First-principles data

## C₈H₁₇NO₂ (#4)
r²SCAN+rVV10 results
C 2p electron count per atom (filled states): 2.9
DOS-weighted average of E − E_VBM over occupied C 2p states: -4.48 eV
H 1s electron count per atom (filled states): 0.7
DOS-weighted average of E − E_VBM over occupied H 1s states: -4.79 eV
O 2p electron count per atom (filled states): 4.7
DOS-weighted average of E − E_VBM over occupied O 2p states: -2.39 eV